Na$_2$LiTeF in P4/mmm, #123 was studied in RPA@r2SCAN (remark: doubtful: it includes the strain energy of another functional's geometry), where its energy of mixing ΔE$_{mix}$ (reference states: Na$_3$TeF and Li$_3$TeF, both in space group Pm$\bar{3}$m) equals 45.10 meV per atom.